DFT results

Compound	Case	Theory	Remark	Result
amorphous-phase WO$_{3}$	reaction W-O + H2O → W-OH + H-O of one molecule with one W-O bond, for one 1.69 Å W–O bond taken as typical, the attacked W having 5 O neighbours and the leaving O having 1 W neighbours	r2SCAN+rVV10	a learned potential made the glass; its cells are open ones, with large voids	zero-point energy correction to the pre-reaction complex energy (relative to the free gas and the empty glass) 0.12 eV
amorphous-phase GeSe$_{2}$	reaction Ge-Se + HBr → Ge-Br + H-Se of one molecule with one Ge-Se bond, local geometry of one site selected for a low transition state: Ge–Se 2.5 Å, Ge–Se–Ge 93°, 3 Se nearest neighbours at the attacked Ge, 2 Ge at the leaving Se	r2SCAN+rVV10	a learned potential made the glass	zero-point energy correction to the pre-reaction complex energy (relative to the free gas and the empty glass) 0.03 eV; transition-state ΔZPE with respect to the free molecule and the bare glass -0.02 eV; ZPE correction to ΔE$_{rxn}$ (relative to the separated gas molecule and glass) 0.05 eV
amorphous-phase Ga$_{2}$O$_{3}$	reaction Ga-O + HF → Ga-F + H-O of one molecule with one Ga-O bond, one typical bond, r = 1.84 Å, θ(Ga–O–Ga) = 99°/129° to it, nearest neighbors of attacked Ga: 5 O, of leaving O: 3 Ga	r2SCAN+rVV10	a learned potential made the glass; other bonds change too	zero-point energy correction to the pre-reaction complex energy (relative to the free gas and the empty glass) 0.06 eV
amorphous-phase As$_{2}$Se$_{3}$	reaction Se-Se + H2O → Se-OH + H-Se of one molecule with one Se-Se bond, representative site, Se–Se bond 2.36 Å, attacked Se bound to 1 Se and 1 As, leaving Se bound to 1 Se and 1 As at 108° to the bond	r2SCAN+rVV10	a learned potential made the glass	zero-point energy correction to the pre-reaction complex energy (relative to the free gas and the empty glass) 0.05 eV; ZPE correction to ΔE$_{rxn}$ (relative to the separated gas molecule and glass) 0.00 eV
amorphous-phase CaMgSi$_{2}$O$_{6}$	reaction Ca-O + H2 → Ca-H + H-O of one molecule with one Ca-O bond, at one 2.45 Å bond picked for a low product, with the attacked Ca bonded to 5 O, and the leaving O to 1 Si, 1 Mg and 1 Ca at angles of 98° and 137° to the bond	r2SCAN+rVV10	a learned potential made the glass; other bonds change too	zero-point energy correction to the pre-reaction complex energy (relative to the free gas and the empty glass) 0.15 eV; transition-state ΔZPE with respect to the free molecule and the bare glass 0.18 eV; ZPE correction to ΔE$_{rxn}$ (relative to the separated gas molecule and glass) 0.22 eV
hydrogenated amorphous carbon (a-C:H, 36 at.% H, C$_{96}$H$_{54}$ cell)	reaction C=C + HCl → C(Cl)-CH of one molecule with one C=C bond, at a typical 1.36 Å C=C bond, attacked C bonded to 3 C, the other C bonded to 3 C at 117° and 117° to the bond	r2SCAN+rVV10	the glass is a bond-switching model; the molecule is no longer intact at the start	zero-point energy correction to the pre-reaction complex energy (relative to the free gas and the empty glass) 0.10 eV
amorphous Nb2O5	reaction Nb-O + CH3OH → Nb-OCH3 + H-O of one molecule with one Nb-O bond, at one 2.15 Å bond picked as typical, with the attacked Nb bonded to 6 O, and the leaving O to 3 Nb at angles of 118° and 131° to the bond	r2SCAN+rVV10	a learned potential made the glass; other bonds change too	zero-point energy correction to the pre-reaction complex energy (relative to the free gas and the empty glass) 0.13 eV
amorphous-phase InGaZnO$_{4}$	reaction In-O + H2 → In-H + H-O of one molecule with one In-O bond, one 2.18 Å bond picked as representative, attacked In with 5 O and leaving O with 1 Ga + 1 Zn + 1 In at 114°/126° to the bond	r2SCAN+rVV10	a learned potential made the glass	zero-point energy correction to the pre-reaction complex energy (relative to the free gas and the empty glass) 0.23 eV
OH-containing amorphous SiO$_{2}$ (OH/Si molar ratio 1/6, cell composition Si$_{36}$O$_{75}$H$_{6}$)	reaction Si-OH + H2S → Si-SH + H2O of one molecule with one Si-OH bond, attack at Si with 4 O nearest neighbors, breaking a typical 1.61 Å bond to O, which has 1 H and 1 Si as neighbors and a bond angle of 117°	r2SCAN+rVV10	the glass is a bond-switching model	zero-point energy correction to the pre-reaction complex energy (relative to the free gas and the empty glass) 0.09 eV; ΔZPE of reaction (free gas + empty glass → reacted glass + gas-phase by-product) 0.03 eV